DFT results

| formula | system | method | remark | initial-state Ga 1s binding-energy shift (relative to its element's mean in the defect-free film) [eV] | initial-state Ga 1s binding-energy shift (relative to the same atom without the defect) [eV] |
|---|---|---|---|---|---|
| amorphous InGaZnO4 of low density (5.24 g/cm³) | Ga atom (bonded to 3 O and 1 H; to 4 O without the defect; 1.43 Å from the defect) at an O vacancy holding one H (charge -1; as H on metal; the missing O was bonded to 2 Ga and 1 Zn; nearest metals Ga at 1.4 Å, Ga at 1.4 Å, Zn at 1.9 Å, Ga at 3.8 Å and In at 3.8 Å) | r²SCAN | not checked against measurements; a learned potential made the glass; metals trap two of the electrons, and in HSE06 such forms are almost never as stable as charge +1; without the cell's charged background, about 0.2 eV higher per unit of positive charge; with the core hole its sign may differ | 0.02 | 0.16 |
| amorphous-phase Ga2O3 | Ga atom (bonded to 5 O; 3.75 Å from the defect) at an O vacancy holding one H (charge +1; as H on metal; the missing O was bonded to 3 Ga; nearest metals Ga at 1.8 Å, Ga at 2.0 Å, Ga at 2.3 Å, Ga at 3.1 Å and Ga at 3.2 Å) | r²SCAN | not checked against measurements; a learned potential made the glass; without the cell's charged background, about 0.2 eV higher per unit of positive charge; with the core hole its sign may differ | -0.35 | -0.21 |
| amorphous In-Ga-O with In:Ga = 1:1 | Ga atom (bonded to 4 O; 3.43 Å from the defect) at an O vacancy holding two H (charge 0; as two H on metals; the missing O was bonded to 1 In and 2 Ga; nearest metals Ga at 1.9 Å, Ga at 2.0 Å, In at 2.2 Å, In at 3.5 Å and Ga at 3.7 Å) | r²SCAN | not checked against measurements; a learned potential made the glass; with the core hole its sign may differ | 0.02 | -0.04 |